Calculations on orthorhombic potassium europium indium selenide KEu2InSe4 (Cmmm, #65) with r²SCAN+rVV10 yield a ΔEf of -1.67 eV per atom.
Calculations on tetragonal SmSbTe (P4/nmm, #129) with r2SCAN meta-GGA yield a ΔEf of -1.35 eV per atom.
Calculations on tetragonal barium calcium indium oxide Ba5CaIn2O2 (I4/mmm, #139) with r²SCAN+rVV10 yield a ΔEf of -1.44 eV per atom.
Calculations on NaB3CN2 (Amm2) with r2SCAN meta-GGA yield a ΔEf of -0.88 eV per atom.
Calculations on BiCuTeBr2 (Pnma) with HSEsol yield a ΔEf of -0.49 eV per atom.
With r²SCAN+U, we obtain for trigonal rubidium lithium cobalt fluoride Rb2LiCoF6 (P-3m1, #164) a ΔEf of -2.77 eV per atom.
With r²SCAN+D4, we obtain for Lu3TeS2Br3 (P21/m) a ΔEf of -2.08 eV per atom.
Calculations on trigonal cesium lead fluoride CsPb2F5 (P-3m1, #164) with r²SCAN+rVV10 yield a ΔEf of -2.62 eV per atom.
Calculations on orthorhombic cesium lithium platinum sulfide CsLiPtS2 (Fmmm, #69) with r²SCAN+rVV10 yield a ΔEf of -1.01 eV per atom.
Calculations on monoclinic Lu-Sc-Hf compound Lu2ScHf6 (C2/m, #12) with r2SCAN meta-GGA yield a ΔEf of 0.04 eV per atom.
With r2SCAN meta-GGA, we obtain for hexagonal molybdenum sulfide Mo3S4 (P63/m, #176) a ΔEf of -0.73 eV per atom.
With r²SCAN+U, we obtain for orthorhombic rubidium potassium iron chloride RbKFeCl5 (Pmmm, #47) a ΔEf of -1.67 eV per atom.
With r2SCAN meta-GGA, we obtain for triclinic CrWI2Cl4 (P-1, #2) a ΔEf of -0.91 eV per atom.
Calculations on cubic lead ruthenium oxide PbRuO3 (Fd-3m, #227) with r²SCAN+rVV10 yield a ΔEf of -1.21 eV per atom.
Calculations on rhombohedral K2BrCl (R3m, #160) with HSEsol yield a ΔEf of -1.98 eV per atom.
With HSEsol, we obtain for ThNH (P63/mmc) a ΔEf of -1.29 eV per atom.